First-principles data

r²SCAN predicts that Zr at a Σ = 13 (431)[-111] symmetric tilt GB in body-centred cubic Mo (substituting for Mo 1.7 Å from the boundary plane, one solute atom per 1.01 nm²) (remark: this method missed its lab check) has a segregation energy from a substitutional site in bulk Mo (negative if bound) of -0.05 eV.

r2SCAN on HSE06 geometries gives Cd on Ga's site next to Ge on Ga's site in wurtzite GaN (space group P63mc) (charge +1, spin 1/2, about C1 symmetry, nucleus: N with 3 Ga at 1.94 to 1.95 Å and 1 Cd at 2.27 Å, with the most spin) (remark: in a test radical the isotropic part was over 25% off the all-electron value) an isotropic ¹⁴N hyperfine coupling a of 25.2 MHz and an axial ¹⁴N hyperfine coupling b (A∥ = a + 2b) of 18.5 MHz.

r²SCAN predicts that nickel on the gallium sublattice at the Ga-core 90° Shockley partial dislocation in gallium(III) phosphide (space group F-43m) (Burgers vector 1/6⟨112⟩, line along ⟨110⟩, glide plane (111), core structure: glide set, with the double-period reconstruction, one defect per 15.4 Å of line) has a distance from Ni to its nearest atom (in the bulk, charge -1) of 2.27 Å, a Löwdin charge of Ni (in the bulk, charge -1) of 0.83 e and a Hirshfeld moment of Ni (in the bulk, charge -1) of 1.23 μB.

RPBE gives Ta at the Σ9 symmetric tilt grain boundary with [1-10] tilt axis and (221) habit plane in fcc Ir (one solute atom per 0.89 nm²) (remark: only its sign in r2SCAN was checked against measurements) a Rice-Wang change in the work of separation per solute atom (negative if embrittling) (solute at its most stable site on either fracture surface) of -0.23 eV.

r²SCAN predicts that C replacing O in monoclinic zirconium oxide (space group P21/c) (on the O site with 3 Zr neighbours at a mean 2.09 Å, net spin 0 μB at charge +4 and 1 μB at charge +3) (remark: it has rearranged away from the named sites; such values missed their lab check) has a relaxation energy (charge +4, from the geometry of charge +3) of 1.16 eV, a Huang Rhys factor (charge +4, from the geometry of charge +3) of 25, an effective phonon energy (charge +4, along the +4/+3 configuration coordinate) of 42 meV, a relaxation energy (charge +3, from the geometry of charge +4) of 1.11 eV, a Huang Rhys factor (charge +3, from the geometry of charge +4) of 24 and an effective phonon energy (charge +3, along the +4/+3 configuration coordinate) of 39 meV.

r2SCAN+rVV10 gives a Si atom (in SiH3; bonded to 3 H, and to O of the surface) of the adsorbed product of the step SiH3(NiPr2) → SiH3* + NiPr2* on pristine rutile TiO2(110) (coverage 0.87 per nm²) (remark: the product may have lower forms) a shortest bond length Si-H of 1.48 Å, a longest bond length Si-H of 1.51 Å, a bond length Si-O (to the surface) of 1.64 Å and a height above the adsorbate-free surface's top heavy atom of 1.3 Å.

RPBE predicts that GB diffusion of Mg in the Σ5 (210)[001] symmetric tilt GB of fcc Al (remark: the same calculation in r2SCAN missed its lab check) has an activation energy including any defect formation (along [001]) of 0.96 eV, an activation energy including any defect formation (along [1-20]) of 1.12 eV, an activation energy in the easiest direction minus the bulk's of -0.22 eV and an activation energy in the easiest direction minus the bulk's, plus the segregation energy of -0.56 eV.

RPBE//rev-vdW-DF2 predicts that Rh(cyclo[CCH2CH2CHCHCH2CH2CH]) adsorbed on Rh(211) precovered with 15.0 O atoms per nm² (1.07 nm² cell) (remark: the same calculation in rev-vdW-DF2 missed its lab check on clean surfaces; the surface itself rearranges; the search may have missed a lower arrangement of the layer; the clean surface was searched harder than the layer) has a change in adsorption energy from the clean surface (positive if weaker) of 1.04 eV.